Computed values

Calculations on HfSi$_2$ (space group No. 63) (C49 structure, axes c < a < b, in shear on (010) along [100], other stresses relaxed) with r2SCAN yield a strain energy at 1.4% shear strain of 1.2 meV atom⁻¹, a strain energy at 3.5% shear strain of 7.3 meV atom⁻¹, a strain energy at 7% shear strain of 28.6 meV atom⁻¹, a strain energy at 10.5% shear strain of 62.1 meV atom⁻¹, a strain energy at 14% shear strain of 105.7 meV atom⁻¹ and a strain energy at 17.5% shear strain of 156.8 meV atom⁻¹.